formula; symmetry; system; method; result; lab value
TiAg6Al5; Cmmm, no. 65; -; DFT-r2SCAN; DOS within ~0.4 eV of EF 0.409 states/eV per atom; -
LuPd3Au; P-1, no. 2; -; DFT-PBEsol; "DOS within ~0.4 eV of EF 0.549 states/eV per atom; energy relative to the Cm ordering 11.43 meV per atom"; -
dhcp Co; P63/mmc; spins ferromagnetic; DFT-PBEsol; "DOS within ~0.4 eV of EF 1.031 states/eV per atom; electron spin polarization in an energy window around EF -54.42 %; max. atomic spin moment ms 1.605 μB"; Co (phase not stated): ordered moment = 1.71 μB (for Co, net of 3d and 4s parts, neutron diffraction)
Ni5AgIn9; P31m, no. 157; -; WC; DOS within ~0.4 eV of EF 0.315 states/eV per atom; -